Computed values

compound & case & functional & remark & E$_{a}$(from adsorbed state, 250 °C) in the Arrhenius rate law [eV] & log10 of the first-order rate constant for reaction of the adsorbed species, in s⁻¹, at 250 °C & log10 of the forward rate per site in s⁻¹ at 250 °C, ignoring the reverse reaction \\
\hline
dehydrated a-SiO$_{2}$ (1.4 free OH nm⁻², strained and exposed Si) & reaction B2H6 → B2H5* + H* (in which further bonds part too, opening one of the surface's Si-O bonds), supercell area 1.45 nm², p$_{gas}$ = 10 Pa & transition-state theory on optB88-vdW//r2SCAN+rVV10 & r2SCAN+rVV10 missed its lab check on sticking probabilities; one patch of a glass that a learned potential made; the slab has a lower form & 0.62 & 5.1 & -0.6 \\